ordered Mg0.25Hg0.125Zn0.625Te (space group No. 156) | DFT-LDA (remark: doubtful: it includes the strain energy of another functional's geometry) | formation enthalpy -0.4 eV atom⁻¹
Ru3Ga (space group No. 225) | HSE06 hybrid DFT | theoretical VBM–CBM gap 0.0 eV